{"compound": "WS3", "space_group": "Imma", "method": "SCAN+rVV10", "E_form [eV per atom]": -0.3}